{"compound": "H-terminated Si0.5Ge0.5(100)-(2×1) (one H per dimer atom)", "system": "recoil ejection of SiH from the surface, kick 25° from the outward normal at a random open azimuth to the group SiH as a whole, which has 3 Si-Ge bonds to the surface and whose Si lies 1.47 Å below the highest atom, 1.22 nm² cell at 0 K, one trajectory after a recoil of 8.095 eV", "method": "r2SCAN molecular dynamics", "atomic-sphere magnetic moment of the SiH group at t = 138.88 fs [μB]": 0.26, "atomic-sphere magnetic moment of the SiH group at t = 178.57 fs [μB]": 0.26}
{"compound": "Si(100)-(2×1), with one NH2 and one H on each dimer, and every NH2 on the same side of the row", "system": "recoil ejection of SiH from the surface, single trajectory, recoil energy 9.659 eV, whole SiH group kicked along the outward surface normal, 3 Si–Si bonds to the surface, group's Si atom 2.28 Å below the topmost atom, 1.18 nm² cell, 0 K", "method": "r2SCAN molecular dynamics", "atomic-sphere magnetic moment of the SiH group at t = 6.85 fs [μB]": 0.00, "atomic-sphere magnetic moment of the SiH group at t = 14.22 fs [μB]": 0.00, "atomic-sphere magnetic moment of the SiH group at t = 22.77 fs [μB]": 0.00, "atomic-sphere magnetic moment of the SiH group at t = 33.27 fs [μB]": 0.40, "atomic-sphere magnetic moment of the SiH group at t = 46.27 fs [μB]": 0.37, "atomic-sphere magnetic moment of the SiH group at t = 62.04 fs [μB]": 0.00}